LaAl3Ge3 in R-3, rhombohedral; r²SCAN+rVV10; surface energy of the lowest termination of the easiest face: 0.94 J/m²
Sn4TeS3 in Pm, monoclinic, neutral missing Sn atom (VSn), under tin-rich conditions; r²SCAN+rVV10; formation energy: 0.79 eV
Sc2Ni3Ga5 in Cmc21, orthorhombic, (010) surface; the study of adsorption in BEEF-vdW (on RPBE's structures); spread of the adsorption energy of H over BEEF-vdW's ensemble: 0.08 eV; spread of the adsorption energy of CO over BEEF-vdW's ensemble: 0.11 eV; spread of the adsorption energy of H less that of CO over BEEF-vdW's ensemble: 0.08 eV
CaCuF4 in I4/mcm, tetragonal; HSE06; formation energy: -2.99 eV per atom
orthorhombic perovskite TbGaO3, spin polarization neglected; r²SCAN+rVV10; volume: 11.0 Å³ per atom
MnHf15O32 in P1, triclinic; r2SCAN; formation energy: -3.65 eV per atom
Cd4Se3S in Pmn21; r2SCAN; formation energy: -0.77 eV per atom
Si28C3N in I-43m, cubic; B3LYP; density: 2.45 g/cm³; energy above competing phases: 332 meV/atom
Hf6C5 in C2/m, monoclinic; RPBE; adsorption energy of H by RPBE: -0.776 eV
SmBi3O6 in R3, rhombohedral; r2SCAN; volume: 16.2 Å³ per atom
wurtzite GaAs in P63mc, hexagonal; HSE06; computed least direct gap: 1.29 eV; computed band gap with spin-orbit coupling: 1.17 eV; density: 5.24 g/cm³; energy above competing phases: 11 meV/atom [experiment: GaAs (ZnS type, F-43m): band gap = 1.35 eV (298 K); GaAs (sphalerite, F-43m): band gap = 1.43 eV (at Γ); GaAs (zincblende, F-43m): density = 5.316 g/cm³ (300 K)]
BaPd3Zn2 in P6/mmm, (20-21) surface; r2SCAN; surface energy: 1.07 J/m²
ScZr3N in Pm-3m, cubic; r2SCAN; net magnetic moment: 0.00 μB per atom
K4BaNb5O15 in P4/mmm; r2SCAN; density: 5.09 g/cm³; energy above competing phases: 1 meV/atom; cohesive energy: 6.07 eV/atom; states at Fermi level: 0.15 per eV per atom
Pd4As3Se5 in R3, rhombohedral; r2SCAN; formation energy: -0.35 eV per atom
Ta4FeGe in P4/mcc; r2SCAN; density: 14.45 g/cm³; energy above competing phases: 44 meV/atom; cohesive energy: 6.93 eV/atom; states at Fermi level: 0.57 per eV per atom
Cu7In8GeS16 in I-4, tetragonal; r²SCANh; computed band gap: 0.00 eV
PbZnSiO4 in Pna21; r2SCAN; net magnetic moment: 0.00 μB per atom
Pa3Ni4Si4 in Immm; r2SCAN; formation energy: -0.76 eV per atom
NaMgGa4 in Immm, orthorhombic; r2SCAN; bulk modulus: 49 GPa
Cu33Ag7 in P1, triclinic, (100) surface; r2SCAN; surface energy: 1.50 J/m²
SrBi2O4 in C2/m, (100) surface; band alignment in G0W0 (on r²SCAN's bands); ionisation energy by G0W0: 5.80 eV; electron affinity by G0W0: 1.61 eV
elpasolite Cs2KGaF6; r²SCAN+rVV10; net magnetic moment: 0.00 μB per atom
MgSn2O5 in Cmcm, orthorhombic, carriers: holes; HSE06 with spin-orbit coupling where it matters, averaged at 300 K, over all directions; mean hole mass in HSE06: 1.62 mₑ